First-principles data

r2SCANh run on Pb₁₅Tm₈GeSb₈O₄₈ (space group P1, No. 1) (remark: 4f levels left out) finished: computed band gap with spin-orbit coupling = 3.51 eV
r2SCANh run on Bi₇GaSi₈O₂₈ (space group C2, No. 5) finished: computed band gap with spin-orbit coupling = 3.17 eV, density = 6.34 g/cm³, energy above competing phases = 69 meV/atom
HSE06 run on Ag₇AuAl₈O₁₆ (silver gold aluminum oxide) (space group P6̄m2, No. 187) finished: computed band gap with spin-orbit coupling = 2.36 eV, density = 6.69 g/cm³, energy above competing phases = -1 meV/atom
r2SCANh run on Y₁₇Ir₆AsO₃₆ (space group P1, No. 1) finished: computed band gap with spin-orbit coupling = 3.00 eV, density = 6.89 g/cm³, energy above competing phases = 99 meV/atom
r2SCANh run on Sr₂₃CaSn₄O₃₂ (strontium calcium tin oxide) (space group Cmmm, No. 65) finished: computed band gap with spin-orbit coupling = 3.75 eV, density = 4.92 g/cm³, energy above competing phases = 35 meV/atom
r2SCANh run on PbHg₇Zn₈S₁₆ (lead mercury zinc sulfide) (space group P1, No. 1) finished: computed band gap with spin-orbit coupling = 1.44 eV, density = 6.00 g/cm³, energy above competing phases = 76 meV/atom
HSE06 run on Ba₂₄Te₁₅SO₇₂ (space group P3m1, No. 156) finished: computed band gap with spin-orbit coupling = 3.91 eV
r2SCANh run on Ag₈BiGa₇Se₈S₈ (space group P1, No. 1) finished: computed band gap with spin-orbit coupling = 1.77 eV, density = 5.35 g/cm³, energy above competing phases = 34 meV/atom